Within r2SCAN-D4//ωB97X-D3(BJ), the gas-phase dipolar dissociation e⁻ + Mo(OH) → Mo⁺ + OH⁻ + e⁻ (remark: not checked against measurements) is found to have a minimum energy thermochemically required for the reaction at 0 K of 9.40 eV.
the gas-phase dissociative electron attachment e⁻ + Al(OAc) → Al + OAc⁻ was studied in ωB97M-V//ωB97X-D3(BJ) (remark: not checked against measurements), where its minimum energy thermochemically required for the reaction at 0 K equals 2.28 eV.
the gas-phase dissociative electron attachment e⁻ + Ir(NMe2)2 → Ir(NMe2)⁻ + NMe2 was studied in PBE0-D3(BJ)//ωB97X-D3(BJ) (remark: not checked against measurements), where its minimum energy thermochemically required for the reaction at 0 K equals 2.52 eV.
the gas-phase dissociative ionization e⁻ + SnMe(OMe) → SnMe + OCH3⁺ (rearranged) + 2 e⁻ was studied in B2GP-PLYP-D3(BJ)//ωB97X-D3(BJ) (remark: not checked against measurements), where its minimum energy thermochemically required for the reaction at 0 K equals 10.59 eV.
the gas-phase dissociative ionization e⁻ + LaMe3 → LaMe2 + CH3⁺ + 2 e⁻ was studied in ωB97M-V//ωB97X-D3(BJ) (remark: not checked against measurements), where its minimum energy thermochemically required for the reaction at 0 K equals 12.55 eV.
Within B2GP-PLYP-D3(BJ)//ωB97X-D3(BJ), the gas-phase dissociative ionization e⁻ + In(NMe2)3 → In(NMe2)2 + NMe2⁺ + 2 e⁻ (remark: not checked against measurements; a ground state's spin is unsure; the ion is taken intact, though it has a lower isomer) is found to have a minimum energy thermochemically required for the reaction at 0 K of 11.15 eV.
Within ωB97M-V//ωB97X-D3(BJ), the gas-phase ion-pair formation e⁻ + CH2FCH=CH2 → CH2FCCH2⁺ + H⁻ + e⁻ (parent molecule: 3-fluoropropene) (remark: not checked against measurements) is found to have a minimum energy thermochemically required for the reaction at 0 K of 11.79 eV.
Within ωB97M-V//ωB97X-D3(BJ), the gas-phase ion-pair formation e⁻ + AlH3(NMe3) → AlH3⁻ + NMe3⁺ + e⁻ (remark: not checked against measurements) is found to have a minimum energy thermochemically required for the reaction at 0 K of 8.83 eV.
Within r2SCAN-D4//ωB97X-D3(BJ), the gas-phase dissociative ionization e⁻ + Ta(OEt)4 → Ta(OEt)3 + OEt⁺ (rearranged) + 2 e⁻ (remark: not checked against measurements) is found to have a minimum energy thermochemically required for the reaction at 0 K of 10.35 eV.
Within PBE0-D3(BJ)//ωB97X-D3(BJ), the gas-phase dissociative electron attachment e⁻ + PH2Ph → PHPh + H⁻ (remark: not checked against measurements) is found to have a minimum energy thermochemically required for the reaction at 0 K of 2.51 eV.
Within r2SCAN-D4//ωB97X-D3(BJ), the gas-phase dissociative electron attachment e⁻ + IrO2H2 → Ir(O)H2⁻ + O (remark: not checked against measurements) is found to have a minimum energy thermochemically required for the reaction at 0 K of 3.18 eV.
Within ωB97M-V//ωB97X-D3(BJ), the gas-phase dissociative ionization e⁻ + InMe2(iPr) → InMe(iPr) + CH3⁺ + 2 e⁻ (remark: not checked against measurements) is found to have a minimum energy thermochemically required for the reaction at 0 K of 12.44 eV.
the loss of F⁻ from TaOF2 on gas-phase electron attachment to leave neutral TaOF was studied in PBE0-D3(BJ)//ωB97X-D3(BJ) (remark: not checked against measurements), where its minimum energy thermochemically required for the reaction at 0 K equals 3.41 eV.
Within ωB97M-V//ωB97X-D3(BJ), the gas-phase dissociative ionization e⁻ + ReO → Re + O⁺ + 2 e⁻ (remark: not checked against measurements; a ground state's spin is unsure; lacks the spin-orbit correction) is found to have a minimum energy thermochemically required for the reaction at 0 K of 18.56 eV.
Within CCSD(T)//ωB97X-D3(BJ), the gas-phase electron-impact dissociative ionization SiH2Br2 + e⁻ → H⁺ + SiHBr2 + 2e⁻ (remark: not checked against measurements) is found to have a minimum energy thermochemically required for the reaction at 0 K of 17.42 eV.
the gas-phase electron-impact dissociative ionization AsCl2(SH) + e⁻ → Cl⁺ + AsCl(SH) + 2e⁻ was studied in CCSD(T)//ωB97X-D3(BJ) (remark: not checked against measurements), where its minimum energy thermochemically required for the reaction at 0 K equals 16.00 eV.